Simulation summary

Crystal; Case; Functional; Result
aqueous species Pd(SO4)(OH)(H2O)2⁻; "square planar, singlet, ligand bound by 1 sulfuryl O; ligand, in any protonation state: sulfate"; B3LYP-D4/C-PCM with no outer waters; "length of the O–H bond to the most positive H atom 0.973 Å; ZPE 212.2 kJ/mol; Pd coordination number 4"
aqueous [TiCl2(OH)(H2O)3] complex; octahedral, S = 1/2; B3LYP-D4/C-PCM with no outer waters; "length of the O–H bond to the most positive H atom 0.972 Å; ZPE 228.8 kJ/mol; Ti coordination number 6"
aqueous [Ge(C2O4)2(OH)(H2O)]⁻; "octahedral, singlet, ligand bound by 4 carboxyl O; ligand, in any protonation state: oxalate"; B3LYP-D4/C-PCM with no outer waters; "length of the O–H bond to the most positive H atom 0.974 Å; ZPE 245.0 kJ/mol; Ge coordination number 6"
aqueous [Pd(C2O4)(OH)(H2O)]⁻; "square planar, singlet, ligand bound by 2 carboxyl O; ligand, in any protonation state: oxalate"; B3LYP-D4/C-PCM with no outer waters; "length of the O–H bond to the most positive H atom 0.973 Å; ZPE 169.3 kJ/mol; Pd coordination number 4"